First-principles data

[r2SCAN] CoCuSb2 (P-3m1): Drude plasma energy ħΩ_p = 5.33 eV, rms band velocity at the Fermi level = 5.46 ×10⁵ m/s, ρλ = 10.3 ×10⁻¹⁶ Ω m², smallest intraband plasma frequency = 4.16 eV, Drude plasma energy (maximum over directions) = 5.82 eV, ρ0λ along the best axis = 8.78 ×10⁻¹⁶ Ω m²
[r²SCAN+rVV10] VTe3 (P2_1/m): Drude plasma energy ħΩ_p = 1.38 eV, rms band velocity at the Fermi level = 2.13 ×10⁵ m/s, ρλ = 59.2 ×10⁻¹⁶ Ω m², smallest intraband plasma frequency = 0.83 eV, Drude plasma energy (maximum over directions) = 1.72 eV, ρ0λ along the best axis = 40.7 ×10⁻¹⁶ Ω m²
[r2SCAN] Ag2Au6Zn3 (C2/m): Drude plasma energy ħΩ_p = 7.27 eV, rms band velocity at the Fermi level = 11.5 ×10⁵ m/s, ρλ = 11.2 ×10⁻¹⁶ Ω m², smallest intraband plasma frequency = 6.68 eV, Drude plasma energy (maximum over directions) = 7.95 eV, ρ0λ along the best axis = 9.46 ×10⁻¹⁶ Ω m²
[r2SCAN] Ta5Al4 (P6_3/mcm): Drude plasma energy ħΩ_p = 2.77 eV, rms band velocity at the Fermi level = 3.83 ×10⁵ m/s, ρλ = 25.6 ×10⁻¹⁶ Ω m², smallest intraband plasma frequency = 2.55 eV, Drude plasma energy (maximum over directions) = 3.17 eV, ρ0λ along the best axis = 21.1 ×10⁻¹⁶ Ω m²
[r2SCAN] HfRhP (P21/m): Drude plasma energy ħΩ_p = 2.27 eV, rms band velocity at the Fermi level = 3.35 ×10⁵ m/s, ρλ = 34.5 ×10⁻¹⁶ Ω m², smallest intraband plasma frequency = 1.64 eV, Drude plasma energy (maximum over directions) = 3.09 eV, ρ0λ along the best axis = 20.2 ×10⁻¹⁶ Ω m²
[r2SCAN] YIr6Ge4 (P-6m2): Drude plasma energy ħΩ_p = 2.59 eV, rms band velocity at the Fermi level = 3.41 ×10⁵ m/s, ρλ = 29.4 ×10⁻¹⁶ Ω m², smallest intraband plasma frequency = 2.34 eV, Drude plasma energy (maximum over directions) = 3.04 eV, ρ0λ along the best axis = 24.1 ×10⁻¹⁶ Ω m²
[r2SCAN] BaSr2Au4 (Immm): Drude plasma energy ħΩ_p = 3.61 eV, rms band velocity at the Fermi level = 5.87 ×10⁵ m/s, ρλ = 24.3 ×10⁻¹⁶ Ω m², smallest intraband plasma frequency = 3.21 eV, Drude plasma energy (maximum over directions) = 4.04 eV, ρ0λ along the best axis = 19.5 ×10⁻¹⁶ Ω m²
[r2SCAN] GdRu2SiC (Cmcm): Drude plasma energy ħΩ_p = 3.10 eV, rms band velocity at the Fermi level = 3.54 ×10⁵ m/s, ρλ = 19.4 ×10⁻¹⁶ Ω m², smallest intraband plasma frequency = 2.51 eV, Drude plasma energy (maximum over directions) = 3.65 eV, ρ0λ along the best axis = 14.1 ×10⁻¹⁶ Ω m²